Calculated properties

| Compound | Symmetry | System | Functional | Theoretical band gap [eV] |
|---|---|---|---|---|
| Cs2SiSe3 | C2/m, #12 | +5.4% shear strain between [001] and [010] | GGA-PBEsol | 2.1 |
| TiSiO4 (titanium orthosilicate) | P2, #3 | +3% shear strain between [100] and [001] | B3LYP | 6.0 |
| ScInN2 | R-3m | +3% uniaxial strain along [0001] | GW (G0W0@PBE) | 2.3 |
| SnSiO4 | P21 | +1% biaxial strain in the (010) plane | HSE06@PBE | 4.2 |
| PtNiS2 | Pmmm, #47 | +1.5% biaxial strain in the (001) plane | GGA-PBE | 0.0 |
| Ba2LaTaO6 | R-3, #148 | - | GGA-PBE | 3.7 |
| Sr3ZrTi2O9 | P4/mmm, #123 | - | HSEsol | 3.2 |
| ZrTi6N7 | C2/m | -0.8% biaxial strain in the (001) plane | vdW-DF-cx | 0.0 |